BiSbO4 (Pnna), at 5 GPa by DFT (PBEsol) → enthalpy relative to the P-4m2 structure -289.8 meV/atom
M-type LuTaO4 (C2/c), at 5 GPa by DFT (PBE) → enthalpy relative to the P-4m2 structure -170.6 meV/atom